Crystal, Symmetry, measured, Theory, Density [g/cm³], Mean distance to the nearest neighbour [Å], Lattice constant a [Å], Mean distance from the Cl site to its 6 nearest neighbours [Å]
rock-salt CsCl, Fm-3m, "density = 3.23 g/cm³ (halite type, high-temperature phase), a = 7.02 Å (halite type, high-temperature phase)", r²SCAN, 3.249, 3.504, 7.008, 3.504